RPBE//r²SCAN+rVV10 gives the reaction CoCp(CO)2 → Co(C5H5)(CO)* + CO* (dissociative adsorption) on Pt(111) clean surface (1.07 nm² cell) (remark: not checked against measurements; a structure isn't fully relaxed; its electronic state is in doubt) a reaction energy (from the separated reactants to the product) of -1.09 eV. optB88-vdW//rev-vdW-DF2 predicts that the elementary step Al(C$_2$H$_5$)$_2$Cl* → Al(C$_2$H$_5$)$_2$* + Cl* on the Al/Cu-terminated η2-CuAl(001) surface, with cell axes ordered b < c < a (remark: this method puts whole depositions too far uphill) has a reaction energy (each species adsorbed separately) of 0.15 eV. RPBE//r²SCAN+rVV10 predicts that the ligand transfer F* + AlCl(CH3)2 → Cl* + AlF(CH3)2, which hands Cl to a top Sc atom (originally bonded to 5 F; already with 1 Cl in place of as many F) on ScF3(100) at its fivefold site (1.62 nm² cell) (remark: not checked against measurements; other bonds change too) has a reaction energy (from the separated reactants to the separated products) of 0.48 eV, a reaction energy (from the separated reactants to the adsorbed products, before desorption) of 0.52 eV and a desorption energy of the gaseous product of -0.04 eV. rev-vdW-DF2 gives the reaction Ru(PhEt)(chd)* + O* → Ru(cyclo[CH2CHCHCHCHCH])(PhEt)* + OH* on Ru(10-11) (PhEt: ethylbenzene, chd: 1,3-cyclohexadiene) (remark: this method puts whole depositions too far uphill; an adsorbed state has a lower form, perhaps behind a barrier; an adsorbate's ring lies on the surface, and has nearly left its metal) a reaction energy (each species adsorbed separately) of -2.86 eV. rev-vdW-DF2//r²SCAN+rVV10 predicts that the etch step (*Br)2(*PH)GaBr → the surface without it + GaBr3(g) (GaBr3 leaving; once the site has reacted with 3 HBr) on clean GaP(110) slab (1.25 nm² cell) (remark: not checked against measurements) has a reaction energy (to the separated products) of 1.37 eV. optB88-vdW//rev-vdW-DF2 predicts that the reaction Al(hfac)(CH3)* → Al(hfac)* + CH3* on Al/Cu-terminated θ-CuAl2(101) (hfac: hexafluoroacetylacetonate) (remark: this method puts whole depositions too far uphill) has a reaction energy (each species adsorbed separately) of 0.70 eV. RPBE//r²SCAN+rVV10 predicts that the etch step (*Ge)GeI3 + I(g) → *Ge• + GeI4(g) (I• breaking the last Ge-Ge back bond) on Ge(111) with one H on each top Ge atom (1.25 nm² cell) (remark: not checked against measurements; its electronic state is in doubt; other bonds change too; without the halogen atom's spin-orbit coupling) has a reaction energy (from the separated reactants to the separated products) of -1.14 eV and a reaction energy (from the separated reactants to the adsorbed products, before desorption) of -0.87 eV. r²SCAN+rVV10 predicts that the etch step (*Si)SiCl3 + *Si-Cl → *Si-*Si + SiCl4(g) (SiCl4 leaving, with a neighbour's Cl; once the site has reacted with 2 Cl2) on Si(100)-(2×1) passivated with one Cl per dimer atom (two per dimer) (1.18 nm² cell) (remark: not checked against measurements; includes the strain of a crowded layer; the atom is taken from another neighbour than the equation's) has a reaction energy (to the separated products, at the best site found) of -1.00 eV. optB88-vdW//rev-vdW-DF2 predicts that the reaction Zr(CH3O)(MeCp)(CH3)* → Zr(CH3O)(CH3)* + (MeCp)* on Al-terminated D023-ZrAl3(110) (remark: this method puts whole depositions too far uphill) has a reaction energy (each species adsorbed separately) of 0.86 eV. rev-vdW-DF2 on r²SCAN+rVV10 geometries gives the reaction Na-O + NH3 → Na-NH2 + H-O of one molecule with one Na-O bond in Na$_2$Si$_2$O$_5$ glass (at one 2.28 Å bond picked as typical, with the attacked Na bonded to 5 O, and the leaving O to 1 Si and 3 Na at angles of 86°, 99° and 134° to the bond) (remark: the same calculation in r2SCAN+rVV10 missed its lab check on reaction energies; a learned potential made the glass; other bonds change too; the search is unsure in glasses with a metal; includes a lasting rearrangement of the glass) a reaction energy (from the free gas and the empty glass, negative if favourable) of 1.71 eV. rev-vdW-DF2 predicts that the Al(CH₃)₃ + RuCl₄ → Al(CH₃)₃Cl + RuCl₃ reaction with all species adsorbed on Al/Ru-terminated RuAl(110) (remark: this method puts whole depositions too far uphill) has a reaction energy (each species adsorbed separately) of 1.22 eV. RPBE//r²SCAN+rVV10 gives the reaction O-H* + O-AlMe2* → (O)2AlMe* + CH4 (later ligand exchange; following O-H* + AlMe3 → O-AlMe2* + CH4; the grafted Al is bonded to two O and one OH of the surface) on hydroxylated HfO$_2$(001) of the monoclinic phase, with 7.6 bridging OH groups per nm² (1.06 nm² cell) (remark: not checked against measurements; other bonds change too) a reaction energy (to the separated products) of -1.63 eV, a reaction energy (to the adsorbed products, before desorption) of -1.45 eV and a desorption energy of the gaseous product of -0.18 eV. r²SCAN+rVV10//rev-vdW-DF2 predicts that the reaction N2O* → N2* + O* on Rh(111) precovered with 3.0 PF3 per nm² (1.01 nm² cell) (remark: not checked against measurements; the slab's lower magnetic state isn't used) has a reaction energy (each species adsorbed separately) of -2.82 eV. r²SCAN+rVV10 predicts that the etch step (*O)SiF3 + *Si-F → *O-*Si + SiF4(g), where the two that stay were already bonded before the step (SiF4 leaving, with a neighbour's F; once the site has reacted with 1 HF) on amorphous SiO2 with 4.1 F per nm² (at the Si that starts bonded to F at 1.56, F at 1.57, F at 1.57 and O at 1.61 Å, whose 1.61 Å bond breaks, 1.45 nm² cell) (remark: this method missed its lab check on desorption; one patch of a glass that a learned potential made; one site of one small amorphous model; the surface is metastable, as it has a lower form) has a reaction energy (to the separated products) of 3.36 eV. r²SCAN+rVV10 predicts that the reaction Al-O + CH3OH → Al-OCH3 + H-O of one molecule with one Al-O bond in LaAlO$_3$ glass (at one 1.78 Å bond picked for a low transition state and for a low product, with the attacked Al bonded to 4 O, and the leaving O to 3 Al and 1 La at angles of 91°, 92° and 175° to the bond) (remark: this method missed its lab check on reaction energies; a learned potential made the glass; other bonds change too; the search is unsure in glasses with a metal; the attacked bond doesn't fully break) has a reaction energy (from the free gas and the empty glass, negative if favourable) of -0.63 eV. r²SCAN+rVV10//rev-vdW-DF2 predicts that the reaction NH2NH* → NHNH* + H* on Ir(100) (remark: not checked against measurements) has a reaction energy (each species adsorbed separately) of -0.95 eV. r²SCAN+rVV10 predicts that the reaction Ge-Se + HCl → Ge-Cl + H-Se of one molecule with one Ge-Se bond in GeSe$_2$ glass (at one 2.5 Å bond picked for a low transition state, with the attacked Ge bonded to 3 Se, and the leaving Se to 2 Ge at an angle of 93° to the bond) (remark: this method missed its lab check on reaction energies; a learned potential made the glass) has a reaction energy (from the free gas and the empty glass, negative if favourable) of -0.04 eV. rev-vdW-DF2 gives CHCNH* dissociation to CHCN* + H* on the CoSi$_2$(110) surface exposing both Co and Si (remark: not checked against measurements) a reaction energy (each species adsorbed separately) of -0.01 eV. HSE06-D3(BJ)//r²SCAN+rVV10 gives the etch step *Y + *OH + HF(g) + HF(g) → *Y-F + HF(g) + H2O(g) (HF turning OH into H2O, with a second HF as the proton's relay) on hydroxylated bixbyite Y2O3(111), with 3.1 bridging OH per nm² (1.94 nm² cell) (remark: not checked against measurements) a reaction energy (from the separated reactants to the separated products) of -0.60 eV. optB88-vdW//rev-vdW-DF2 predicts that the dissociation of SiH$_3$N(C(CH$_3$)(NCH(CH$_3$)$_2$))(CH(CH$_3$)$_2$)* into SiH$_2$N(C(CH$_3$)(NCH(CH$_3$)$_2$))(CH(CH$_3$)$_2$)* and H* on the Cu(111) surface (remark: not checked against measurements; a lower, chelated state may have been missed) has a reaction energy (each species adsorbed separately) of -0.59 eV. rev-vdW-DF2 gives the reaction C6H6* → cyclo[CCHCHCHCHCH]* + H* on Si-terminated tetragonal WSi2(112) precovered with 14.5 Si per nm² (1.24 nm² cell) (remark: not checked against measurements; the layer rearranges into a lower form than its reference; an adsorbed state may be short-lived; the surface itself rearranges; the search may have missed a lower arrangement of the layer) a reaction energy (each species adsorbed separately) of -0.57 eV. rev-vdW-DF2 gives the surface reaction Ta(CH$_3$OH)(CH$_3$O)$_4$N* → Ta(CH$_3$O)$_4$N* + CH$_3$OH* on the N termination of ε-phase TaN(10$\bar{1}$1) (remark: this method puts whole depositions too far uphill) a reaction energy (each species adsorbed separately) of -1.03 eV. rev-vdW-DF2 predicts that CH$_3$C(CH$_2$)OH* → CH$_3$C(CH)OH* + H* on the Al-terminated NiAl(100) surface (remark: not checked against measurements) has a reaction energy (each species adsorbed separately) of 0.45 eV. rev-vdW-DF2//r²SCAN+rVV10 gives the reaction O-H* + O-Al(OMe)2* → (O)2Al(OMe)* + MeOH (later ligand exchange; following O-H* + Al(OMe)3 → O-Al(OMe)2* + MeOH; the grafted Al is bonded to one O and two OH of the surface) on hydroxylated α-phase Al$_2$O$_3$(0001) at 15.3 bridging OH per nm² (1.37 nm² cell) (remark: not checked against measurements) a reaction energy (to the separated products) of 0.57 eV, a reaction energy (to the adsorbed products, before desorption) of -0.13 eV and a desorption energy of the gaseous product of 0.70 eV. r²SCAN+rVV10//rev-vdW-DF2 predicts that bond cleavage in SiH$_3$SiH$_2$* to yield SiH$_3$* and SiH$_2$* on the Si-terminated HfSi(210) slab (bulk cell with b < c < a) (remark: not checked against measurements; an adsorbate has partly split) has a reaction energy (each species adsorbed separately) of 0.23 eV. PBE0-D3(BJ) on r²SCAN+rVV10 geometries gives the reaction W-O + HF → W-F + H-O of one molecule with one W-O bond in WO$_3$ glass (at one 1.94 Å bond picked as typical, with the attacked W bonded to 6 O, and the leaving O to 2 W at an angle of 121° to the bond) (remark: the same calculation in r2SCAN+rVV10 missed its lab check on reaction energies; a learned potential made the glass; its cells are open ones, with large voids; the search is unsure in glasses with a metal; the attacked bond doesn't fully break) a reaction energy (from the free gas and the empty glass, negative if favourable) of 0.41 eV. r²SCAN+rVV10//rev-vdW-DF2 predicts that SiI$_3$CH$_3$* → SiI$_2$CH$_3$* + I* on the Si-terminated Mo$_5$Si$_3$(110) surface (remark: not checked against measurements) has a reaction energy (each species adsorbed separately) of -1.72 eV. rev-vdW-DF2 predicts that the reaction Mo((CH3)3CNH)((CH3)3CN)(NH)* → Mo((CH3)3CNH)((CH3)3CN)N* + H* on Mo/N-terminated β-Mo2N(001) (remark: this method puts whole depositions too far uphill) has a reaction energy (each species adsorbed separately) of -0.13 eV. r²SCAN+rVV10//rev-vdW-DF2 predicts that cleavage of CH$_4$* into CH$_3$* and H* on CoSi(100) with Co/Si termination and 6.8 preadsorbed CH$_3$ per nm² (1.17 nm² cell) (remark: not checked against measurements; the layer rearranges into a higher form than its reference, and a lower one may exist; the slab's lower magnetic state isn't used) has a reaction energy (each species adsorbed separately) of 0.87 eV. rev-vdW-DF2 predicts that oxygen transfer from CO$_2$* to the Sc/Si-terminated ScSi(010) surface (c < a < b axis convention) to give CO* and O* (remark: not checked against measurements) has a reaction energy (each species adsorbed separately) of -0.17 eV. RPBE//rev-vdW-DF2 predicts that H loss from SiH$_4$* to give SiH$_3$* and H* on the Si-terminated (110) facet of Mo$_3$Si already carrying 17.7 F adatoms per nm² (1.35 nm² cell) (remark: not checked against measurements; the surface itself rearranges; it may split as it lands; the layer rearranges into a higher form than its reference, and a lower one may exist) has a reaction energy (each species adsorbed separately) of 2.19 eV. PBE0-D3(BJ) on r²SCAN+rVV10 geometries predicts that the reaction P=O + H2 → P(H)-OH of one molecule with one P=O bond in P2O5-SiO2 glass with an atomic ratio Si:P of 8:1 (model composition Si$_{32}$P$_4$O$_{74}$) (at one 1.45 Å bond picked as typical, with the attacked P bonded to O at 1.45, O at 1.57, O at 1.58 and O at 1.58 Å, and the double bond's O to 1 P) (remark: the same calculation in r2SCAN+rVV10 missed its lab check on reaction energies; the glass is a bond-switching model) has a reaction energy (from the free gas and the empty glass, negative if favourable) of 0.47 eV.